DFT results

compound & system & method & remark & local s spin magnetization inside the PAW sphere [electrons] & p component of the local spin magnetization in the PAW sphere [electrons] & spin-up minus spin-down d occupation in the atom's PAW sphere [electrons] \\
\hline
a-InGaZnO$_{4}$ (cooling rate 3 K/ps) & In atom (neighbours O at 2.08, 2.10, 2.14, 2.22, 2.37 and 2.48 Å; nearest metal Zn at 3.13 Å; 4.07 Å from the defect) at an O vacancy (charge +1; the missing O was bonded to 2 In, 1 Ga and 1 Zn; nearest metals Ga at 1.6 Å, Zn at 2.0 Å, In at 2.1 Å, In at 2.5 Å and Zn at 3.3 Å) & r²SCAN & a learned potential made the glass; this form is never the stable one in HSE06 & -0.002 & -0.001 & 0.000 \\